Simulation summary

a-HfO<sub>2</sub> with a surface OH coverage of 6.7 per nm², MoO2Cl2 adsorbed on a full inhibitor layer of butylphosphonic acid (bound by BuPO3H2 + OH* → PC4H10O3* + H2O; 3.3 per nm²), 1.19 nm² surface unit cell
functional: transition-state theory on optB88-vdW//r2SCAN+rVV10
remark: not checked against measurements; one patch of a glass that a learned potential made; the reference layer relaxed to a lower form; with estimated vibrations
Arrhenius activation energy of molecular desorption (400 °C): 0.69 eV
log10 of the rate constant of molecular desorption in s⁻¹ (250 °C): 11.1
log10 of the rate constant of molecular desorption in s⁻¹ (400 °C): 12.6

amorphous TiO2 with 4.1 OH per nm², tetrakis(dimethylamido)titanium adsorbed on a full inhibitor layer of (dimethylamino)trimethylsilane (bound by SiMe3(NMe2) + H* → SiC3H9* + C2H7N; 3.4 per nm²), less one molecule per cell,, 1.46 nm² cell
functional: transition-state theory on r2SCAN+rVV10
remark: not checked against measurements; one patch of a glass that a learned potential made; with estimated vibrations
Arrhenius activation energy of molecular desorption (250 °C): 0.78 eV
log10 of the prefactor of molecular desorption in s⁻¹ (250 °C): 18.8
log10 of the rate constant of molecular desorption in s⁻¹ (150 °C): 9.6
log10 of the rate constant of molecular desorption in s⁻¹ (250 °C): 11.4
log10 of the rate constant of molecular desorption in s⁻¹ (350 °C): 12.5

amorphous SiO<sub>2</sub> with a methylated surface, used as a model of SiOCH, having 2.8 Si-CH<sub>3</sub> and 1.4 OH per square nanometer, bis(ethylcyclopentadienyl)ruthenium adsorbed, 1.45 nm² surface unit cell
functional: transition-state theory on rev-vdW-DF2//r2SCAN+rVV10
remark: not checked against measurements; one patch of a glass that a learned potential made; the slab may have a lower form
Arrhenius activation energy of molecular desorption (250 °C): 0.66 eV
log10 of the rate constant of molecular desorption in s⁻¹ (150 °C): 9.3
log10 of the rate constant of molecular desorption in s⁻¹ (250 °C): 10.9
log10 of the rate constant of molecular desorption in s⁻¹ (350 °C): 11.9
log10 of the rate constant of molecular desorption in s⁻¹ (450 °C): 12.6

pristine TiN(100), bis(ethylcyclopentadienyl)ruthenium adsorbed on a full inhibitor layer of CF3COOH (bound by CF3COOH → C2O2F3* + ½ H2; 5.6 per nm²), less one molecule per cell,, 1.78 nm² surface unit cell
functional: transition-state theory on r2SCAN+rVV10
remark: not checked against measurements; with estimated vibrations
Arrhenius activation energy of molecular desorption (250 °C): 0.57 eV
log10 of the prefactor of molecular desorption in s⁻¹ (250 °C): 18.2
log10 of the rate constant of molecular desorption in s⁻¹ (150 °C): 11.4
log10 of the rate constant of molecular desorption in s⁻¹ (250 °C): 12.8

amorphous Si<sub>3</sub>N<sub>4</sub> with 4.3 NH<sub>2</sub> and 4.3 NH per 100 Å² of surface, dicarbonyl(cyclopentadienyl)(ethyl)ruthenium adsorbed, 1.16 nm² surface unit cell
functional: transition-state theory on HSE06-D3(BJ)//r2SCAN+rVV10
remark: not checked against measurements; one patch of a glass that a learned potential made; the slab has a lower form
Arrhenius activation energy of molecular desorption (250 °C): 0.80 eV
log10 of the rate constant of molecular desorption in s⁻¹ (150 °C): 8.2
log10 of the rate constant of molecular desorption in s⁻¹ (250 °C): 10.0
log10 of the rate constant of molecular desorption in s⁻¹ (350 °C): 11.2
log10 of the rate constant of molecular desorption in s⁻¹ (450 °C): 12.1

bare Ru(0001) surface, benzaldehyde adsorbed, 1.01 nm² surface unit cell
functional: transition-state theory on optB88-vdW//r2SCAN+rVV10
remark: not checked against measurements
Arrhenius activation energy of molecular desorption (250 °C): 3.07 eV
log10 of the rate constant of molecular desorption in s⁻¹ (150 °C): -16.9
log10 of the rate constant of molecular desorption in s⁻¹ (250 °C): -9.9
log10 of the rate constant of molecular desorption in s⁻¹ (350 °C): -5.1
log10 of the rate constant of molecular desorption in s⁻¹ (450 °C): -1.8

a-Al<sub>2</sub>O<sub>3</sub> with a surface OH coverage of 7.2 per nm², Mo(C6H6)2 adsorbed on a full inhibitor layer of bis(dimethylamino)dimethylsilane (bound by SiMe2(NMe2)2 + H* → SiC4H12N* + C2H7N; 1.8 per nm²), 1.11 nm² surface unit cell
functional: transition-state theory on optB88-vdW//r2SCAN+rVV10
remark: not checked against measurements; a structure isn't fully relaxed; one patch of a glass that a learned potential made; the slab has a lower form; with estimated vibrations
Arrhenius activation energy of molecular desorption (250 °C): 0.69 eV
log10 of the rate constant of molecular desorption in s⁻¹ (150 °C): 8.2
log10 of the rate constant of molecular desorption in s⁻¹ (250 °C): 9.8
log10 of the rate constant of molecular desorption in s⁻¹ (350 °C): 10.8

AlN(0001) with 0.75 ML NH<sub>2</sub> + 0.25 ML NH<sub>3</sub> on the surface Al atoms, (1,3-cyclohexadiene)(p-cymene)ruthenium adsorbed, 1.00 nm² surface unit cell
functional: transition-state theory on HSE06-D3(BJ)//r2SCAN+rVV10
remark: not checked against measurements; crowded by its periodic images; the polar slab has an unscreened field
Arrhenius activation energy of molecular desorption (250 °C): 0.85 eV
log10 of the rate constant of molecular desorption in s⁻¹ (150 °C): 7.7
log10 of the rate constant of molecular desorption in s⁻¹ (250 °C): 9.7
log10 of the rate constant of molecular desorption in s⁻¹ (350 °C): 11.0
log10 of the rate constant of molecular desorption in s⁻¹ (450 °C): 11.9

model native oxide of Cu: Cu<sub>2</sub>O(100), bridging OH coverage 5.6 per nm², MoCl5 adsorbed on a full inhibitor layer of (dimethylamino)trimethylsilane (bound by SiMe3(NMe2) + H* → SiC3H9* + C2H7N; 2.8 per nm²), 1.43 nm² surface unit cell
functional: transition-state theory on r2SCAN+rVV10
remark: not checked against measurements; its electronic state is in doubt; the adsorbed precursor is ionized, so this holds only at about one per cell; with estimated vibrations
Arrhenius activation energy of molecular desorption (400 °C): 0.86 eV
log10 of the prefactor of molecular desorption in s⁻¹ (400 °C): 16.4
log10 of the rate constant of molecular desorption in s⁻¹ (250 °C): 8.0
log10 of the rate constant of molecular desorption in s⁻¹ (400 °C): 9.9
log10 of the rate constant of molecular desorption in s⁻¹ (550 °C): 11.1

hydroxylated m-ZrO<sub>2</sub>(-111) surface (4.5 bridging OH/nm²), MoCl5 adsorbed on a full inhibitor layer of acetic acid (bound by AcOH + OH* → C2H3O2* + H2O; 4.5 per nm²), 1.33 nm² surface unit cell
functional: transition-state theory on r2SCAN+rVV10
remark: not checked against measurements; with estimated vibrations
Arrhenius activation energy of molecular desorption (400 °C): 0.56 eV
log10 of the prefactor of molecular desorption in s⁻¹ (400 °C): 16.5
log10 of the rate constant of molecular desorption in s⁻¹ (250 °C): 11.1
log10 of the rate constant of molecular desorption in s⁻¹ (400 °C): 12.4
log10 of the rate constant of molecular desorption in s⁻¹ (550 °C): 13.1

bare Cu(111) surface, bis(hexafluoroacetylacetonato)copper adsorbed, 1.48 nm² surface unit cell
functional: transition-state theory on r2SCAN+rVV10
remark: a lower, reacted state exists; the adsorbed molecule has a nearly broken bond
Arrhenius activation energy of molecular desorption (250 °C): 1.87 eV
log10 of the prefactor of molecular desorption in s⁻¹ (250 °C): 16.6
log10 of the rate constant of molecular desorption in s⁻¹ (150 °C): -5.7
log10 of the rate constant of molecular desorption in s⁻¹ (250 °C): -1.5
log10 of the rate constant of molecular desorption in s⁻¹ (350 °C): 1.4
log10 of the rate constant of molecular desorption in s⁻¹ (450 °C): 3.5

bare Mo(110) surface, HfCl4 adsorbed on a full inhibitor layer of 3-hexyne (bound by hexyne → C6H9* + ½ H2; 3.3 per nm²), 1.54 nm² surface unit cell
functional: transition-state theory on optB88-vdW//r2SCAN+rVV10
remark: not checked against measurements; with estimated vibrations
Arrhenius activation energy of molecular desorption (250 °C): 0.50 eV
log10 of the rate constant of molecular desorption in s⁻¹ (150 °C): 10.5
log10 of the rate constant of molecular desorption in s⁻¹ (250 °C): 11.7
log10 of the rate constant of molecular desorption in s⁻¹ (350 °C): 12.5

a-Ta<sub>2</sub>O<sub>5</sub> with a surface OH coverage of 4.7 per nm², tetrakis(ethylmethylamido)hafnium adsorbed, 1.27 nm² surface unit cell
functional: transition-state theory on rev-vdW-DF2//r2SCAN+rVV10
remark: not checked against measurements; crowded by its periodic images; one patch of a glass that a learned potential made; the slab has a lower form
Arrhenius activation energy of molecular desorption (250 °C): 1.61 eV
log10 of the rate constant of molecular desorption in s⁻¹ (150 °C): 3.1
log10 of the rate constant of molecular desorption in s⁻¹ (250 °C): 6.8
log10 of the rate constant of molecular desorption in s⁻¹ (350 °C): 9.2
log10 of the rate constant of molecular desorption in s⁻¹ (450 °C): 11.0

bare W(110), bis(cyclopentadienyl)dihydridomolybdenum adsorbed on a full inhibitor layer of bis(dimethylamino)dimethylsilane (bound by SiMe2(NMe2)2 → SiC4H12N* + C2H6N*; 1.3 per nm²), less one molecule per cell,, 1.48 nm² cell
functional: transition-state theory on optB88-vdW//r2SCAN+rVV10
remark: not checked against measurements; with estimated vibrations
Arrhenius activation energy of molecular desorption (250 °C): 4.00 eV
log10 of the rate constant of molecular desorption in s⁻¹ (150 °C): -29.8
log10 of the rate constant of molecular desorption in s⁻¹ (250 °C): -20.6
log10 of the rate constant of molecular desorption in s⁻¹ (350 °C): -14.5

clean C54-TiSi<sub>2</sub>(001) surface, tricarbonyl(trimethylenemethane)ruthenium adsorbed on a full inhibitor layer of trimethoxy(propyl)silane (bound by Si(nPr)(OMe)3 → SiC5H13O2* + CH3O*; 1.3 per nm²), less one molecule per cell,, 1.57 nm² surface unit cell
functional: transition-state theory on optB88-vdW//r2SCAN+rVV10
remark: not checked against measurements; the slab has a lower form; with estimated vibrations
Arrhenius activation energy of molecular desorption (250 °C): 3.12 eV
log10 of the rate constant of molecular desorption in s⁻¹ (150 °C): -18.0
log10 of the rate constant of molecular desorption in s⁻¹ (250 °C): -10.9
log10 of the rate constant of molecular desorption in s⁻¹ (350 °C): -6.1